DFT results

crystal  symmetry  case  functional  result
Zr2CoSi2  C2/m  +1.6% uniaxial strain along [010], other dimensions held  HISS  density of states within about 0.2 eV of the Fermi level 0.406 states/eV per atom; energy relative to the unstrained cell 3.766 meV/atom; uniaxial stress, positive in tension 4.850 GPa
orthorhombic HfPb2  Cmcm, orthorhombic  -  DFT-PBEsol  density of states within about 0.2 eV of the Fermi level 0.396 states/eV per atom; shear modulus (Hill average) 29.25 GPa; Young's modulus (Hill average) 78.29 GPa; Poisson's ratio (Hill average) 0.339; longitudinal speed of sound in a polycrystal 2.987 km/s; transverse speed of sound in a polycrystal 1.476 km/s
trigonal CaYZn2Ge2  P-3m1, trigonal  cell parameters taken from CaYCu2Ge2  HSEsol  density of states within about 0.2 eV of the Fermi level 0.284 states/eV per atom
tetragonal Nb2GaSb3  P-4m2, tetragonal  -  HISS  density of states within about 0.2 eV of the Fermi level 0.200 states/eV per atom; shear modulus (Hill average) 97.53 GPa; Young's modulus (Hill average) 236.1 GPa; elastic constant C11 241.9 GPa; elastic constant C12 84.57 GPa; elastic constant C13 62.96 GPa
cubic HfFe4Pd  F-43m, cubic  -  DFT (LDA)  density of states within about 0.2 eV of the Fermi level 1.126 states/eV per atom; spin polarisation near the Fermi level -22.95 %; largest spin moment on one atom 1.975 μB
3R-niobium disulphide  -  (0001) biaxial strain, ε = -1%  rVV10  density of states within about 0.2 eV of the Fermi level 0.951 states/eV per atom; mean Fermi velocity 2.149 10⁵ m/s; energy relative to the unstrained cell 2.787 meV/atom; mean in-plane stress, positive in tension -2.348 GPa
orthorhombic HfV3CN3  Amm2, orthorhombic  -  DFT-PBEsol  density of states within about 0.2 eV of the Fermi level 0.549 states/eV per atom; shear modulus (Hill average) 182.3 GPa; Young's modulus (Hill average) 454.2 GPa; Poisson's ratio (Hill average) 0.246; longitudinal speed of sound in a polycrystal 7.954 km/s; transverse speed of sound in a polycrystal 4.619 km/s
Sc2TeS  P63/mmc  -2.4% biaxial strain in the (0001) plane  OFR2  density of states within about 0.2 eV of the Fermi level 0.306 states/eV per atom; energy relative to the unstrained cell 11.13 meV/atom; mean in-plane stress, positive in tension -3.626 GPa
tetragonal calcium nickel nitride  P42/mmc, tetragonal  -  DFT-HSE06  density of states within about 0.2 eV of the Fermi level 0.355 states/eV per atom
Ta4GaC2As  P-6m2  -  DFT (LDA)  density of states within about 0.2 eV of the Fermi level 0.303 states/eV per atom
tetragonal CaCrMnP2  I-4m2, tetragonal  (100) biaxial strain, ε = +3%  DFT-HSE06  density of states within about 0.2 eV of the Fermi level 0.329 states/eV per atom; spin polarisation near the Fermi level 22.32 %; largest spin moment on one atom 3.908 μB; energy relative to the unstrained cell 9.229 meV/atom; mean in-plane stress, positive in tension 2.683 GPa
tetragonal TaRh  P4/mmm, tetragonal  -  DFT-HSE06  density of states within about 0.2 eV of the Fermi level 0.629 states/eV per atom; mean Fermi velocity 7.340 10⁵ m/s